With TPSS, we obtain for titanium aluminide (TiAl) in P-6m2 (1 + 1 superlattice) a Drude plasma energy (mean over directions) of 4.708 eV, a Drude plasma energy (in the basal plane) of 5.172 eV, a Drude plasma energy (along c) of 3.603 eV, a resistivity times mean free path, ρλ (mean over directions) of 7.950 10⁻¹⁶ Ω m², a resistivity times mean free path, ρλ (in the basal plane) of 6.791 10⁻¹⁶ Ω m² and a resistivity times mean free path, ρλ (along c) of 12.07 10⁻¹⁶ Ω m².

Calculations on ordered Ti0.5Zr0.5N in P-6m2 with PBE yield a volume of 11 Å³ per atom.

With LDA, we obtain for NiCoGe4 in R-3m a density of states within about 0.4 eV of the Fermi level of 0.342 states/eV per atom.

Calculations on W2NbTaC2N2 in Pmm2 (3 + 3 superlattice) with PBEsol yield a density of states within about 0.4 eV of the Fermi level of 0.135 states/eV per atom.

Calculations on NbTaLi2O6 in R3 with MS2 (remark: doubtful: it includes the strain energy of another functional's geometry) yield a formation energy of -2.8 eV per atom.

Calculations on Ta2Nb2Si3Ge in Pm with PBEsol yield a density of states within about 0.4 eV of the Fermi level of 0.431 states/eV per atom.

Calculations on WMoSe2S2 in P3m1 (4 + 4 superlattice) with LDA yield a volume of 18 Å³ per atom.

With PBE, we obtain for Ni2Co2SiGe3 in Pm (1 + 1 superlattice) a mean distance from Ni to its 10 nearest neighbours of 2.577 Å and a mean distance from Co to its 10 nearest neighbours of 2.539 Å.